Crystal, Symmetry, System, Functional, Remark, Result
4H-SiC, P63mc, "Cl on C's site next to Ti on Si's site, 4H polytype, charge -1, spin 1, on the quasi-cubic site of C and the quasi-cubic site of Si, about Cs symmetry, nucleus: Ti with 4 C at 2.05 to 2.47 Å and 1 Cl at 2.37 Å, part of the defect and with the most spin", DD-PBE0 on HSE06 geometries, -, local spin population from Voronoi analysis 1.216 electrons
clean (1-102)-oriented α-Al2O3 surface, -, "surface Al atom (bonded to 5 O, and to N of the adsorbate; 0.2 Å below the adsorbate-free surface's top heavy atom) beside intact adsorbed aniline, coverage = 0.82/nm2", r2SCAN+rVV10, -, smallest bonded Al–O distance 1.79 Å; d_max(Al–O) 2.04 Å; length of the Al-N bond to the adsorbed species 2.06 Å
m-ZrO2, -, "substitutional gallium on the zirconium site (Ga_{Zr}), total magnetic moment 1 μB for q = 0 and 0 μB for q = -1", HSE06, "the same atoms are lower as another defect; the host also self-traps holes; from an extrapolated curve; such barriers missed their lab check, and real ones can be far lower", "classical hole trapping barrier from configuration-coordinate potential energy curves, defect charge -1 before capture 0.03 eV; ΔE_b for h⁺ capture (Marcus), initial charge state -1 0.04 eV"
amorphous In-Ga-Zn oxide (In:Ga:Zn = 10:1:1), -, "O atom (bonded to 3 In and 1 Zn; 2.80 Å from the defect) at an O vacancy holding two H (charge 0; as two H on metals; the missing O was bonded to 2 In and 1 Ga; nearest metals In at 1.8 Å, In at 2.1 Å, Ga at 2.9 Å, In at 3.2 Å and In at 3.5 Å)", r2SCAN, not checked against measurements; a learned potential made the glass; with the core hole its sign may differ, "initial-state oxygen 1s core-electron binding energy minus its mean value in the film without defects 0.35 eV; initial-state contribution to the O 1s binding energy shift, referenced to the same atom with no defect present -0.16 eV"
"hydroxylated wurtzite ZnO(0001), with 5.6 bridging OH per nm²", -, "Si atom (in H8NSi3; bonded to 4 H and N) of reacted trisilylamine (split into H8NSi3 (on O and Zn) and H (on Zn)), coverage 0.92 per nm²", PBEsol ΔSCF on r2SCAN+rVV10 geometries, "its lab check passed, but had no case like this; the slab has an unscreened polarization field; the slab's own field lowers the top's lines by roughly 0.2 eV against the substrate's; other products may be lower", "Si 2p3/2 binding energy (referenced to the vacuum level of the adsorbate-free surface, calibrated to one measured line) 103.98 eV"
WC, "P-6m2, #187", "one Br atom captured by the C monovacancy, 6 W and 8 C around the bromine atom", r2SCAN, "rough, from a coarse k-mesh", relaxation volume 11.9 Å^3
"hydroxylated α-cristobalite SiO2(101) (single silanols, 4.9 OH/nm²)", -, "band of the torsion of OH bonded to Si (one mode per cell) at the reacting site after the step Ge-O-H* + Hf(NMe2)4 → Ge-O-Hf(NMe2)3* + HNMe2 (earlier: GeCl4 binds at O-H and loses Cl as HCl, then H2O replaces the grafted group's Cl with OH, releasing HCl (three times)), 1.6 nm² supercell", r2SCAN+rVV10, such values missed their lab check in r2SCAN+rVV10; the product may have lower forms, ν̃_harm 848 cm⁻¹
"rearranged form of bare monoclinic HfO2(001), then modified (O replaced by 2 Br: 2.8 per nm²)", -, "recoil ejection of HfBr from the surface, kick along the outward normal to the group HfBr as a whole, which has 3 Hf-O and 1 Hf-Br bonds to the surface and whose Hf lies 2.47 Å below the highest atom, 1.06 nm² cell at 0 K, one trajectory after a recoil of 15.04 eV, the departing fragment being the kicked atoms with any ligands that hung on them, less any that have broken away", r2SCAN molecular dynamics, "may be off, as the trajectory didn't conserve energy well", Δz of the departing fragment at 16.01 fs 0.53 Å; Δz of the departing fragment at 32.74 fs 1.02 Å; Δz of the departing fragment at 53.48 fs 1.54 Å; Δz of the departing fragment at 76.13 fs 2.01 Å; Δz of the departing fragment at 106.55 fs 2.51 Å; Δz of the departing fragment at 145.48 fs 3.02 Å